Calculated properties

DFT (PBEsol) run on GeN8Si4Sn [Pm] finished: G_H = 80.40 GPa, Young's modulus (Voigt–Reuss–Hill average) = 211.4 GPa
DFT (PBEsol) run on MoNbPt4Si6 [Pm], Zn_{Pt} (site 3 of 4), site fraction 1/8 finished: energy of substitution = 1.75 eV
DFT (PBE) run on L12 Cu3Pd, Zn_{Pd}, site fraction 1/8 finished: density of states within about 0.4 eV of the Fermi energy = 0.318 states/eV per atom
revPBE+D3(BJ) run on In3Lu(111) surface [Pm-3m], film thickness 5.2 Å (remark: doubtful) finished: density of states within about 0.2 eV of the Fermi energy = 0.793 states/eV per atom